Calculated properties

amorphous Al2O3 with 7.2 OH per nm², band of the antisymmetric C-H stretch of CH3 bonded to Si (6 modes per cell) at the reacting site after the step O-H* + SiMe3(NMe2) → O-SiMe3* + HNMe2, 1.1 nm² cell; GGA-PBEsol (remark: one small patch, and a learned potential made the glass; the product may have lower forms); average length of the stretching bonds 1.104 Å
clean Si0.75Ge0.25(001)-2×1, band of the Si-H stretch of SiH bonded to Ge and two Si (one mode per cell) at the reacting site after the step SiH4(g) → SiH3* + H* (at the two atoms of one dimer (bare Si and bare Si)), 2.4 nm² cell; rev-vdW-DF2 (remark: the product may have lower forms); average length of the stretching bonds 1.507 Å
otherwise H-passivated (110) surface of Si, band of the Si-H stretch of SiH bonded to Ge and two Si (one mode per cell) at the reacting site before the step Si2H6(g) → Si2H5* + H* (at two bonded surface atoms (bare Ge and bare Ge)), 1.3 nm² per periodic cell; rev-vdW-DF2; average length of the stretching bonds 1.511 Å
low-cristobalite SiO2(101) (single-silanol coverage: 4.9 nm⁻²), band of the O-H stretch of OH bonded to Hf (one mode per cell) at the reacting site after the step Hf-O-H* + ZrCl4 → Hf-O-ZrCl3* + HCl (earlier: HfCl4 binds at O-H and loses Cl as HCl, then H2O replaces the grafted group's Cl with OH, releasing HCl (three times)), 1.6 nm² per periodic cell; r2SCAN+rVV10 (remark: the product may have lower forms); average length of the stretching bonds 0.958 Å; Cartesian force constant of the bonded pair projected onto the bond axis 51.3 eV/Å²
β-Si3N4(0001) functionalized with NH2 at 6.0/nm² and NH at 6.0/nm², band of the N-H stretch of NH bonded to two Si (one mode per cell) at the reacting site before the step N-HfCl3* + NH3 → N-HfCl2(NH2)* + HCl (earlier: HfCl4 binds at N-H and loses Cl as HCl), 1.5 nm² per periodic cell; GGA-PBEsol; average length of the stretching bonds 1.026 Å
Ge(100)-(2×1), with one OH and one H on each dimer, and every OH on the same side of the row, band of the Ge-O stretch of OH bonded to Ge (one mode per cell) at the reacting site after the step O-H* + Hf(NEtMe)4 → O-Hf(NEtMe)3* + HNEtMe, 1.3 nm² cell; r2SCAN+rVV10 (remark: the product may have lower forms); average length of the stretching bonds 1.797 Å; Cartesian force constant of the bonded pair projected onto the bond axis 18.7 eV/Å²
TiN(111), with a full layer of O in the places of the next N, band of the symmetric Ti-O stretch of O bonded to three Ti (mixed with the motion of the slab's own bonds; the 3rd highest in wavenumber of 3 such; 2 modes per cell), 0.9 nm² per periodic cell; r2SCAN+rVV10 (remark: an idealized termination); average length of the stretching bonds 1.957 Å; Cartesian force constant of the bonded pair projected onto the bond axis 3.6 eV/Å²
hydroxylated m-HfO2(-111) with 2.3 terminal and 2.3 bridging OH groups per nm², band of the O-H stretch of OH bonded to two Hf (the lower in wavenumber of 2 such; one mode per cell) at the reacting site after the step O-HfCl3* + H2O → O-HfCl2(OH)* + HCl (earlier: HfCl4 binds at O-H and loses Cl as HCl), 1.3 nm² per periodic cell; rev-vdW-DF2 (remark: the product may have lower forms); average length of the stretching bonds 0.977 Å